First-principles data

Rb4GaVF12 [P-3m1] by PET-MAD-S 1.6 (machine-learned potential) → volume 16.4 Å³/atom